Simulation summary

We ran vdW-DF-cx on Ni4P2Sr in No. 136 (remark: doubtful: it includes the strain energy of another functional's geometry) and found that its formation energy from the elements is -0.64 eV/atom.

When a Si substitutional on C (next to 2 Nb, 2 Ta and 2 Ti) in C4NbTaTi2 in No. 139 (1 in 16) is calculated with HSE, the substitution energy E_sub is 4.15 eV.